| crystal | system | method | remark | bond dissociation energy at 0 K [eV] |
|---|---|---|---|---|
| the gas-phase dissociation W(CO)5(SMe2) → W(CO)4(SMe2) + CO | - | PBE0-D3(BJ)//ωB97X-D3(BJ) | not checked against measurements | 1.91 |
| the gas-phase dissociation Sc(NMe2)3 → Sc(NMe2)2 + NMe2 | - | PBE0-D3(BJ)//ωB97X-D3(BJ) | not checked against measurements | 3.56 |
| gas-phase dissociation Pt(CO)2(py) → Pt(CO)(py) + CO | py: pyridine | ωB97M-V//ωB97X-D3(BJ) | not checked against measurements | 0.57 |
| gas-phase dissociation SnCl3(OMe) → SnCl2(OMe) + Cl | - | CCSD(T)//ωB97X-D3(BJ) | not checked against measurements | 3.64 |
| gas-phase dissociation MnCp(CO)2(PH3) → MnCp(CO)(PH3) + CO | - | PBE0-D3(BJ)//ωB97X-D3(BJ) | not checked against measurements; the double hybrid and the other functionals disagree; a ground state's spin is unsure | 1.94 |
| gas-phase dissociation ZrPh(OMe)3 → Zr(OMe)3 + Ph | - | PBE0-D3(BJ)//ωB97X-D3(BJ) | not checked against measurements | 3.40 |
| Pt(O2CH)2(g) dissociating to Pt(O2CH)(g) and O2CH(g) | - | CCSD(T)//ωB97X-D3(BJ) | not checked against measurements | 4.93 |
| gas-phase dissociation Co(vtms)(CO)2(NO) → Co(vtms)(CO)2 + NO | vtms: vinyltrimethylsilane | r²SCAN-D4//ωB97X-D3(BJ) | not checked against measurements | 2.04 |